Measurements on InP (F-43m) find a surface energy of 0.86 J/m² (single crystal, (110) face, indentation bend fracture). We ran r²SCAN+rVV10 on the (311) surface of zinc-blende InP (F-43m) (remark: may be polar) and found that its E_surf is 1.03 J/m2. We ran r²SCAN+rVV10 on the (210) surface of LaAuAs2 (Pnma) (remark: perhaps lowered by a distortion) and found that its E_surf is 1.01 J/m2. We ran DFT (PBE) on a (112̄0)-oriented surface of ScMgGa (P6̄2m, hexagonal) and found that its E_surf is 1.17 J/m2. We ran r²SCAN+D4 on a (011̄3)-oriented surface of CdI2-type GeI₂ (P3̄m1, trigonal) and found that its E_surf is 0.15 J/m2. We ran r2SCAN meta-GGA on a (0001)-oriented surface of PdGe₂Te₂Se₂ (R3̄m, rhombohedral) and found that its E_surf is 0.03 J/m2. When the (001) surface of BaPtCd (P4/nmm) is calculated with r2SCAN meta-GGA, the E_surf is 0.34 J/m2. We ran r²SCAN+rVV10 on a (100)-oriented surface of LuAuSn (F4̄3m, cubic) and found that its E_surf is 1.51 J/m2. When a (010)-oriented surface of BaPt (Cmcm, orthorhombic) is calculated with r²SCAN+rVV10, the E_surf is 0.53 J/m2. When a (101̄2)-oriented surface of AcPtSi (P6₃/mmc, hexagonal) is calculated with r2SCAN meta-GGA, the E_surf is 0.98 J/m2. When a (110)-oriented surface of orthorhombic BeSiN₂ (Pna2₁, orthorhombic) is calculated with r²SCAN+rVV10 (remark: may be polar), the E_surf is 2.97 J/m2. When a (001)-oriented surface of Cs₂Cu₅Au₁₃ (C2/m, monoclinic) (alternative termination) is calculated with DFT (PBE), the E_surf is 0.36 J/m2. We ran DFT (PBE) on a (001)-oriented surface of Pt₃Cd (Pmma, orthorhombic) and found that its E_surf is 1.21 J/m2. When a (001)-oriented surface of Ir₅Ga₄Sn (P4/mmm, tetragonal) is calculated with r2SCAN meta-GGA, the E_surf is 0.44 J/m2. When a (001)-oriented surface of Y₄CuSe₃ (I4/mmm, tetragonal) is calculated with r²SCAN+rVV10, the E_surf is 0.86 J/m2. We ran r²SCAN+rVV10 on a (112)-oriented surface of ThP₂ (P4/nmm, tetragonal) (remark: perhaps lowered by a distortion) and found that its E_surf is 0.92 J/m2. We ran DFT (PBE) on the (0001) surface of NbRh4 (R-3m) and found that its E_surf is 1.57 J/m2. We ran r2SCAN meta-GGA on a (331)-oriented surface of BaPaIr₂ (Fm3̄m, cubic) (alternative termination) (remark: perhaps lowered by a distortion) and found that its E_surf is 0.30 J/m2. When a (100)-oriented surface of WPt (Pmma, orthorhombic) is calculated with DFT (PBE), the E_surf is 2.40 J/m2. We ran r2SCAN meta-GGA on a (110)-oriented surface of WAl₁₂ (Im3̄, cubic) (alternative termination) and found that its E_surf is 1.32 J/m2. We ran r2SCAN meta-GGA on a (101)-oriented surface of Na₂MgF₄ (I4/mmm, tetragonal) and found that its E_surf is 0.44 J/m2. When the (010) surface of CuZn2Te3 (Cmc21) is calculated with DFT (PBE), the E_surf is 0.25 J/m2. We ran r²SCAN+rVV10 on the (211) surface of HfRh (Pm-3m) and found that its E_surf is 2.06 J/m2. We ran r2SCAN meta-GGA on a (112̄0)-oriented surface of BaNi₁₂B₆ (R3̄m, rhombohedral) (nonmagnetic calculation) and found that its E_surf is 2.10 J/m2. When a (110)-oriented surface of Ni₃VS₄ (P4̄3m, cubic) (nonmagnetic calculation) is calculated with DFT (PBE), the E_surf is 0.50 J/m2. We ran r²SCAN+rVV10 on the (120) surface of RaBeSe2 (P21/c) and found that its E_surf is 0.51 J/m2. We ran r²SCAN+rVV10 on the (101) surface of YRhZn (Pnma) and found that its E_surf is 1.57 J/m2. We ran DFT (PBE) on a (111)-oriented surface of LaPd₂In (Fm3̄m, cubic) and found that its E_surf is 0.81 J/m2. When the (0001) surface of LiZr2Te3 (P63/mmc) is calculated with r²SCAN+rVV10, the E_surf is 0.52 J/m2. When the (0001) surface of Mg4Ga3B6 (R-3m) (another cut) is calculated with r2SCAN meta-GGA, the E_surf is 0.93 J/m2. When a (103)-oriented surface of SrBe₂N₂ (I4/mcm, tetragonal) is calculated with r²SCAN+rVV10, the E_surf is 1.38 J/m2. We ran r2SCAN meta-GGA on a (100)-oriented surface of Cr3Si-type Mo₃Be and found that its E_surf is 3.02 J/m2. We ran r²SCAN+rVV10 on a (0001)-oriented surface of Au₆In₃Pb (P3̄m1, trigonal) and found that its E_surf is 0.39 J/m2.